First-principles data

At the HSEsol level, a (11-20) film of ScCuO2 (approximately 10 Å thick, with Al on the outermost Sc sites) shows a computed band gap of 3.59 eV.

According to DFT (r2SCAN), a neutral magnesium vacancy defect in MgCdZnSe3 (space group Cm, no. 8) (36-atom supercell) has a net spin moment of the cell of 1.912 μB and a largest spin moment on one atom of 0.279 μB.

According to DFT (PBEsol), MnFe5Co2Ni2 (space group P4mm, no. 99) (remark: doubtful) has a formation energy of 0.01 eV per atom.

At the vdW-DF level, AgAuSn8 (space group C222, no. 21) shows a volume of 28.7 Å³ per atom.

According to DFT (PBEsol), a neutral gallium vacancy defect in ordered Ga0.4Al0.6Sb (space group I-4m2, no. 119) (pure-element reservoirs, 30-atom supercell) has a formation energy of 2.42 eV.

At the hybrid DFT (HSE06) level, the (010) surface of Sr2Ag (space group C2/m) (8.6 Å film) (remark: doubtful: it includes the strain energy of another functional's geometry) shows a surface energy of 0.47 J/m².

According to DFT-LDA, a neutral Cd-on-Zn antisite in MgCd2ZnO4 (space group P2/m) (32-atom cell, from the pure elements) (remark: doubtful: it includes the strain energy of another functional's geometry) has a formation energy of 0.70 eV.

At the DFT (r2SCAN) level, HfZrIr6B (space group F-43m, no. 216) shows a formation energy of -0.92 eV per atom.

According to r2SCAN+rVV10, copper substituting for hafnium in zircon-type hafnium orthosilicate (1 out of 8) has a net spin moment of the cell of 3 μB and a largest spin moment on one atom of 1.056 μB.

At the hybrid DFT (HSE06) level, Fe2TlSe2 (space group I4/mmm, no. 139) shows a net magnetic moment of 1.38 μB per atom.

At the hybrid DFT (HSE06) level, aluminum substituting for gallium in Sc4RhPd2Ga (space group R-3m, no. 166) (1 out of 4) shows a density of states within about 0.4 eV of the Fermi level of 0.431 states/eV per atom.

At the DFT (PBEsol) level, tellurium substituting for phosphorus in MoPAs (space group C2/m, no. 12) (1 out of 12) shows a density of states within about 0.4 eV of the Fermi level of 0.341 states/eV per atom.

At the DFT (r2SCAN) level, sulfur substituting for arsenic in Cs2GeAs2 (space group Ibam, no. 72) (1 out of 12) shows a net spin moment of the cell of 1 μB and a largest spin moment on one atom of 0.191 μB.

According to DFT (r2SCAN), the (001) surface of Nb2Sn3 (space group Cmce) (10.6 Å film) has a surface energy of 1.40 J/m².

At the hybrid DFT (HSE06) level, Ti4Fe2PdPtSb4 (space group I-4, no. 82) shows a computed band gap of 1.35 eV.

According to DFT (PBEsol), Pt4GaSi (space group P4/mmm) has a density of states within about 0.4 eV of the Fermi level of 0.197 states/eV per atom.